Q: What does optB86b-vdW give for a freestanding sheet of WSeTe (Pmmn, orthorhombic) (2 layers)?
A: The EA is 3.9 eV.

Q: What does DFT-PBEsol give for the (100) facet of FeYSi (P4/nmm, tetragonal) (10.0 Å film)?
A: The density of states N(E) averaged over approximately EF ± 0.2 eV is 0.941 states/eV per atom, the spin polarization P close to the Fermi level is -40.16 % and the largest local magnetic moment (spin contribution) is 1.383 μB.

Q: What does HSE12s give for the (001) surface of HfRhAs (Pnma) (11.3 Å film)?
A: The theoretical E_gap is 0.0 eV.

Q: What does DFT-r2SCAN give for a neutral Cu-site vacancy (VCu) (5-fold site) in Cu₃AgSr₂P₄ (P-4m2, tetragonal) (30-atom cell)?
A: The density of states N(E) averaged over approximately EF ± 0.4 eV is 0.365 states/eV per atom.